Calculated properties

[HSE06] wurtzite GaN, B on the Ga site (B_Ga), charge +1, spin 1/2, about C3v symmetry, nucleus: Ga with 4 N at 1.93 to 2.05 Å, 5.2 Å from the atom with the most spin, mean of 3 alike (remark: the isotropic part lacks core polarization): A_iso(⁶⁹Ga) = -7.28 MHz, Ga-69 dipolar hyperfine constant A_dip (A∥ = A_iso + 2A_dip) = 1.05 MHz